Simulation summary

| Crystal | Space group | Method | E$_f$ [eV/atom] |
|---|---|---|---|
| intermetallic YCu$_8$Al$_4$ | I4/mmm, no. 139 | r²SCAN | -0.26 |
| intermetallic TaFe$_2$Zn | Fm$\bar{3}$m, no. 225 | r²SCAN | 0.07 |
| cesium rubidium thallium oxide (Cs$_2$RbTlO$_3$) | C2/m, no. 12 | r2SCAN+rVV10 | -1.26 |
| calcium tantalum molybdenum oxide (Ca$_2$TaMoO$_6$) | P2$_1$/m, no. 11 | r2SCAN+U | -3.08 |
| AgPdAs$_2$O$_7$ | C2, no. 5 | r²SCAN | -0.91 |
| TiSnSe2 | P63/mmc | r²SCAN | -0.89 |
| Mg2Pd5ZnB2 | P4/mbm | r²SCAN | -0.47 |
| Ba2Mg6Au3 | P-62m | r²SCAN | -0.41 |
| intermetallic TaMo$_2$Fe$_9$ | R$\bar{3}$m, no. 166 | r²SCAN | 0.17 |
| lanthanum iridium platinum arsenide (La$_2$IrPt$_3$As$_4$) | P$\bar{4}$m2, no. 115 | r²SCAN | -0.95 |
| AmO2F2 | R-3m | r2SCAN+rVV10 | -2.75 |
| SrMoO3(HAsO4)·H2O | C2/c | r²SCAN | -1.80 |
| Rb3Ba2PaS6 | C2/m | r2SCAN+rVV10 | -1.99 |
| calcium nickel vanadium oxide (Ca$_2$NiVO$_6$) | P2$_1$/m, no. 11 | r2SCAN+U | -2.46 |
| Rh$_2$SbTe$_2$ | P6$_3$/mmc, no. 194 | r2SCAN+rVV10 | -0.46 |
| copper gold aluminum sulfide (CuAuAl$_2$S$_4$) | I$\bar{4}$2m, no. 121 | r²SCAN | -0.81 |